Crystal & Case & Theory & Remark & C_Q (e²qQ/h) of ⁷¹Ga [MHz] \\
\hline
am-InGaZnO4 & Ga atom (bonded to 4 O and 1 H; to 4 O without the defect; 2.14 Å from the defect) at interstitial H (charge -1; as H on metal; nearest metals In at 1.9 Å, Zn at 2.1 Å, Ga at 2.1 Å, Zn at 2.3 Å and In at 3.1 Å) & HSE06 on r2SCAN geometries & such values missed their lab check; a learned potential made the glass; usually not the lowest form at this charge & 18.9 \\